magnesium selenate (MgSeO₄) (space group I-4, No. 82), biaxial ε∥ = +1.5%, (001) plane by PBE0+SOC -> calculated energy band gap 7.05 eV
manganese(II) selenide (MnSe) (space group Cmc2₁, No. 36) by HSE06 -> magnetization M 0.00 μ_B/atom
Ag2CdSiS3Se (space group Cm) by LDA -> harmonic mean of the directional hole effective masses 0.992 m_0
CaSr2Sb2 (space group P-3m1) by LDA -> C33 55.31 GPa, C44 21.29 GPa, ν (Hill average) 0.315, longitudinal wave speed cL in a polycrystal 3.596 km/s, polycrystalline shear wave velocity 1.869 km/s, elastic-constant Debye temperature TD 191.6 K
CoNi₇ (space group Fm-3m, No. 225) by PBEsol+SOC -> magnetization M 0.72 μ_B/atom
KMg4SbBi2 (space group P4/mmm), +1.6% uniaxial strain along [001] by HSE06 -> lowest zone-centre optic mode frequency (negative when imaginary) 41.56 cm-1
Ti₂AuZn (space group I4/mmm, No. 139) by PBEsol (remark: without LO-TO splitting) -> highest-frequency Γ mode without LO–TO splitting 281 cm-1
Hf₂Ta₃MoC₆ (space group P-3m1, No. 164) by PBEsol -> electronic density of states near the Fermi level (within about 0.4 eV) 0.328 states/eV per atom, polycrystalline shear modulus in the Voigt-Reuss-Hill approximation 215.9 GPa, Hill Young's modulus EH 526.7 GPa, C11 580.5 GPa, C12 157.7 GPa, C13 198.1 GPa
TiAl3-type Pd₃In, biaxial ε∥ = +2%, (110) plane by PET-OMAD-S (machine-learned potential) -> lowest zone-centre optic mode frequency (negative when imaginary) 127.1 cm-1
LiLuS₂ (space group P-3m1, No. 164) by HSE06 -> calculated energy band gap 2.96 eV
Cs₂SnHgCl₆ (space group R-3, No. 148) by TASK -> harmonic mean of the directional hole effective masses 0.521 m_0
La₂NiSb (space group Amm2, No. 38) by r2SCAN -> lowest zone-centre optic mode frequency (negative when imaginary) 44.39 cm-1
KLi2P (space group Fm-3m) by PBEsol -> compression modulus 34 GPa
WNi (space group Cmcm, No. 63) by PBEsol -> crystal density 15.60 g/cm^3, mean nearest-neighbour (NN) spacing 2.494 angstrom, unit-cell edge length a 2.587 angstrom, cell length b 9.831 angstrom, c lattice constant 4.059 angstrom, mean W-site bond distance (CN = 14) 2.773 angstrom
ZnCd₄Se₅ (space group I-4, No. 82) by r2SCAN -> lowest zone-centre optic mode frequency (negative when imaginary) 50.17 cm-1
fluorite-type cobalt disilicide (space group Fm-3m, No. 225), biaxial ε∥ = +1%, (001) plane by AM05 -> electronic density of states near the Fermi level (within about 0.2 eV) 0.345 states/eV per atom, average electron speed at the Fermi level 7.431 10⁵ m/s, isotropically averaged Drude plasma energy 6.428 eV, basal-plane Drude plasma energy ħω_p 6.480 eV, unscreened plasma frequency along c 6.321 eV, direction-averaged ρλ 9.253 10⁻¹⁶ Ω m²; vs measured: unstrained CoSi2 (Fm-3m): plasma energy 5.8 eV (optical)
Na3As-type lithium phosphide by vdW-DF-cx -> electron effective mass 0.30 m_0
Rb₂NbSeBr₄Cl (space group I4mm, No. 107) by r2SCAN (remark: doubtful) -> electron effective mass 1.48 m_0
BaCd₃O₄ (space group Cmmm, No. 65) by LDA -> electronic density of states near the Fermi level (within about 0.4 eV) 0.137 states/eV per atom
MoRu3Al2 (space group P4/mmm), on the lattice of MoRu3Si2 by PET-OMAD-S (machine-learned potential) -> lowest zone-centre optic mode frequency (negative when imaginary) 129.7 cm-1
B₅P₃AsSb (space group R3m, No. 160) by r2SCAN -> crystal density 4.286 g/cm^3, mean nearest-neighbour (NN) spacing 1.998 angstrom, unit-cell edge length a 3.349 angstrom, c lattice constant 41.12 angstrom, mean B-site bond distance (CN = 4) 2.054 angstrom
Cd₅ZnSSe₅ (space group R3, No. 146) by r2SCAN+rVV10 -> V/N 26.7 Å³/atom
Ga₃InP₃Sb (space group Amm2, No. 38) by GFN1-xTB (tight binding) (remark: without LO-TO splitting) -> highest-frequency Γ mode without LO–TO splitting 332 cm-1
Cu2CdSiS2Se2 (space group Fmm2), at 0.5 GPa by SevenNet-l3i5 (machine-learned potential) -> lowest zone-centre optic mode frequency (negative when imaginary) 47.81 cm-1